Simulation summary

formula & space group & system & functional & result & expt. \\
\hline
orthorhombic ordered Cd$_{0.2}$Zn$_{0.8}$Se$_{0.6}$Te$_{0.4}$ & Imm2, no. 44 & - & Stillinger-Weber (force field) & bulk modulus 66 GPa & - \\
Sr3Al2O6 & I4/mmm & +0.8% biaxial strain in the (001) plane & mTASK & calculated bandgap 4.4 eV & unstrained Sr3Al2O6 (Pa-3): band gap = 6.3 eV \\
TiIr7 & Fm-3m & - & GFN1-xTB (tight binding) & modulus of rigidity (Hill average) 133.4 GPa; E$_{Hill}$ 325.1 GPa; second-order elastic constant C$_{11}$ 331.7 GPa; second-order elastic constant C$_{12}$ 122.4 GPa; second-order elastic constant C$_{44}$ 156.9 GPa; ν$_{VRH}$ 0.218 & - \\
tetragonal AuGaHg$_2$Te$_4$ & I$\bar{4}$2m, no. 121 & - & MACE-MPA-0 (machine-learned potential) & bulk modulus 37 GPa & - \\